Simulation summary

DFT-PBEsol gives Ti6InGa (P-6m2) a mean energy of a set of vacancies of 2.15 eV. DFT-r2SCAN gives HoBeSi (P63/mmc) a mean energy of a set of vacancies of 2.66 eV. DFT-r2SCAN gives ScHfFe3Al (P63mc) a mean energy of a set of vacancies of 2.74 eV. DFT-r2SCAN predicts that Y2AlSi (P21/m) has a mean energy of a set of vacancies of 2.35 eV.